cubic VCu$_3$ [Fm$\bar{3}$m] was studied in DFT-LDA, where its density of states within about 0.2 eV of the Fermi level equals 0.553 states/eV per atom and its mean Fermi velocity equals 2.763 10⁵ m/s.
Within revTPSS, trigonal SrAl$_2$H$_2$ [P$\bar{3}$m1] (on the lattice of SrGa2H2) is found to have a density of states within about 0.2 eV of the Fermi level of 0.073 states/eV per atom.